Calculated properties

HSE06 on r2SCAN+rVV10 geometries predicts that Sc:Hf0.5Zr0.5O2, tetragonal P42/nmc, 6.25% cation-site substitution with 1.56% compensating and 3.12% additional uncompensated O-site vacancies (fully relaxed, single Hf15Zr15Sc2O61 SQS) (remark: not checked against measurements) has a HOMO offset relative to the polar orthorhombic Pca2_1 phase, with levels aligned at the anions of 0.71 eV and a conduction band minimum relative to that of the polar Pca21 phase (aligned at the anions) of 0.41 eV.

HSE06 predicts that an aluminum dopant on a carbon site in silicon carbodiimide nitride [Aea2] (each chemical potential set to the energy per atom of the pure element) (remark: not checked against measurements) has a ΔH_f (E_F = E_VBM + E_g/2) of 1.97 eV, an equilibrium charge state for a mid-gap Fermi level of -1 e, a formation energy at the VBM for charge state +3 of -1.26 eV, a formation energy at the VBM for charge state 0 of 2.70 eV and a formation energy at the VBM for charge state -1 of 4.87 eV.

HSE06 gives a silicon dopant on a zirconium site paired with an oxygen interstitial in baddeleyite (zirconium oxide) (most stable configuration of each charge state) (remark: the supercell may bias an open shell's anisotropy; not checked against measurements) a minimum principal component of the elastic dipole tensor, charge state +1, Fermi level at the valence band maximum (positive for expansion) of -9.0 eV, an intermediate principal value of the elastic dipole tensor (positive = expansive) for charge state +1, Fermi level at the VBM of -3.9 eV and a P_1 in the +1 charge state for E_F = E_v (elastic dipole principal values ordered P_1 ≥ P_2 ≥ P_3, positive for dilatation of the crystal) of 12.0 eV.

PBEsol on r2SCAN geometries predicts that a palladium dopant on a copper site in copper dialuminide [I4/mcm] (rich limits from the elemental reference phases or the onset of spontaneous vacancy formation, neglecting secondary compound phases) (remark: not checked against measurements) has a dissolution energy of Pd from bulk Pd (Cu-rich) of -1.15 eV and a dissolution energy of Pd from bulk Pd (Al-rich) of -1.68 eV.

HSE06 on r2SCAN geometries gives a Zn atom (bonded to 5 O; to 4 O without the defect; 3.19 Å from the defect) at an O vacancy holding one H (charge +1; as H on metal; the missing O was bonded to 1 In, 2 Ga and 1 Zn; nearest metals Zn at 2.0 Å, Ga at 2.2 Å, In at 2.3 Å, Zn at 3.3 Å and Ga at 3.4 Å) in amorphous InGaZnO4 (a-InGaZnO4) (remark: such values missed their lab check; a learned potential made the glass; includes a lasting rearrangement of the glass) a ⁶⁷Zn NQCC (C_Q) of 19.1 MHz.

r2SCAN+rVV10 gives monoclinic (P21/c) HfO2 with Sn on 6.25% of the cation sites and uncompensated vacancies on 3.12% of the O sites (stress-free, one quasi-random Hf30Sn2O62 cell) (remark: not checked against measurements) a minimum pseudocubic lattice parameter of 5.067 Å, an intermediate pseudocubic lattice parameter of 5.176 Å and a pseudocubic long-axis length of 5.267 Å.

RPBE//rev-vdW-DF2 gives CH2CHC(O)CHCHCHC(a) → CH2CHC(O)CHCCHC(a) + H(a) on the Ni(111) facet (remark: not checked against measurements; close to its periodic image, so may depend on the cell's size) a Δ_rE for separately adsorbed species of 0.25 eV.

r2SCAN + Boltzmann transport with a constant mean free path predicts that IrSrP [P2_13] (r2SCAN lattice parameters and atomic positions) (remark: not checked against measurements) has a three-axis-averaged transverse orbital Δρ/ρ(0) at Bℓ = 100 T nm (ℓ the mean free path) of 0.75 %, a three-axis-averaged transverse orbital Δρ/ρ(0) at Bℓ = 1000 T nm (ℓ the mean free path) of 40 %, a relative resistivity change from orbital motion in a longitudinal magnetic field, averaged over three axes at Bℓ = 100 T nm of 0.31 % and a relative resistivity change from orbital motion in a longitudinal magnetic field, averaged over three axes at Bℓ = 1000 T nm of 9.4 %.

r2SCAN+rVV10 with PBEsol's Born charges and ε∞ gives TiO2 in the rutile structure with Pb on 1 of the Ti sites and 1 O site left vacant in 16 formula units (T = 0 K, single domain, strain fixed at the zero-stress geometry, most favorable configuration found, SG Cm, ideal rutile cell axes, a ≤ b) (remark: this method missed its lab check; the rutile cell is partly reconstructed; the rutile cell can't hold a distortion that may lower it; the cell is polar, so this may be a frozen ferroelectric's response; undoped rutile TiO2 comes out much too soft) a ΔD/(ε_0 ΔE) along c between E = ±1 MV/cm of 201, a polarization change ΔP from 0 to 1 MV/cm along the stiffer of the ±c directions of 14.68 μC/cm², an electrostatic energy density stored under a c-axis field of 1 MV/cm in the stiffer sense of 6.68 J/cm³, an induced polarization at 1 MV/cm in the softer direction along the c axis of 20.66 μC/cm² and an energy storage density at 1 MV/cm in the softer direction along the c axis of 9.29 J/cm³.

ωB97X-D3(BJ) gives gaseous BClBr (name: bromochloroboron) an energy of zero-point vibrations of 0.113 eV.

scalar-relativistic Hartree-Fock predicts that an isolated neutral Mn–Ir atom pair (zero of energy at infinitely separated atoms, lowest electronic state obtained) (remark: not checked against measurements) has an interaction energy at a separation of 0.7 Å of 716.6 eV, an interaction energy at a separation of 0.8 Å of 405.1 eV and an interaction energy at a separation of 0.9 Å of 237.8 eV.

harmonic transition-state theory on RPBE//rev-vdW-DF2 gives the breakup of surface-bound C2H6 into surface-bound C2H5 and H fragments on (021)-oriented, Si-terminated C49 TiSi2 (crystal axes chosen so that a < c < b) a lg(k_fwd/s⁻¹) at 200 °C of -6.4, a lg(k_fwd/s⁻¹) at 300 °C of -3.4, a lg(k_fwd/s⁻¹) at 400 °C of -1.2, a log10 of the reverse rate constant in s⁻¹ at 300 °C, per site at unit coverages of -2.5 and a log10 of the probability of reaction per surface impingement from the gas at 300 °C of -18.1.